Calculated properties

| Formula | Symmetry | System | Functional | Result | observed |
|---|---|---|---|---|---|
| SrPbCrNbO6 | No. 216 | - | PBE | unit-cell parameter a 7.966 angstrom; ρ 7.040 g/cm³; nearest-neighbor distance averaged over all atoms 2.154 angstrom | - |
| indium(II) selenide | - | two-dimensional crystal | LDA | mean in-plane stiffness (2D Young's modulus) 52.43 N/m | - |
| HfSnS2Te2 | - | two-dimensional crystal, +3% uniaxial strain in its plane, at right angles to a shortest lattice vector | r2SCAN | density of states N(E) averaged over approximately E_F ± 0.2 eV 0.235 states/eV per atom | - |
| Pb2ZrTiO6 | Amm2 | - | LDA+U | hole effective mass (harmonic mean over directions) 0.539 m_0 | - |
| wurtzite mercury(II) sulfide | No. 186 | started as wurtzite | PBEsol | theoretical E_g 0.0 eV | HgS (P3121): band gap 2.0 eV (red form) |
| diantimony triselenide | - | two-dimensional crystal | PBEsol | IP 5.2 eV | - |
| LaBiRu2O6 | No. 155 | - | LDA | net magnetic moment μ 0.2 μB per atom | - |
| CaAgGe | No. 189 | - | r2SCAN | ρ 5.691 g/cm³; nearest-neighbor distance averaged over all atoms 2.852 angstrom; unit-cell parameter a 7.087 angstrom; lattice constant c 4.438 angstrom; ⟨d⟩ from the Ag site to its 12 NNs 3.104 angstrom | - |
| Cu2ZnPbS4 | No. 121 | - | r2SCAN | density of states N(E) averaged over approximately E_F ± 0.2 eV 0.243 states/eV per atom; total-energy difference E − E_I-4 0.97 meV per atom | - |
| AgC12 | - | two-dimensional crystal | PBE | density of states N(E) averaged over approximately E_F ± 0.2 eV 0.078 states/eV per atom | - |
| MgHf2Nb | No. 25 | on the lattice of MgHf2Zr | PBEsol | density of states N(E) averaged over approximately E_F ± 0.4 eV 1.095 states/eV per atom | - |
| Ag3NbS4 | P-43m | - | LDA | bulk modulus B 35 GPa | - |
| Li2ZrWO6 | R3 | -4.5% biaxial strain in the (0001) plane | SevenNet-0+D3(BJ) (machine-learned potential) | strain energy E_s 28.16 meV per atom; mean in-plane normal stress in the tension-positive convention -9.435 GPa | - |
| ZrSnS4 | No. 156 | - | PBE0@PBE | theoretical E_g 2.5 eV | - |
| AlBN2 | No. 156 | - | PBEsol | hole effective mass (harmonic mean over directions) 0.829 m_0 | - |
| AuSn8Sb | No. 21 | -2.4% biaxial strain in the (001) plane | r2SCAN | longest Au–neighbour distance in the first coordination sphere 2.939 angstrom; ε_zz (z normal to the (001) plane) 3.212 % | - |